First-principles data

At the DFT (r2SCAN) level, silver at a Σ3 (110) twist grain boundary in body-centered cubic molybdenum (substituting for Mo, 1.19 solute atoms per nm²) shows a shortest Ag-Mo distance of 2.71 Å, a Bader charge of the Ag solute of -0.63 e and an expansion normal to the boundary, relative to the clean one of 0.00 Å.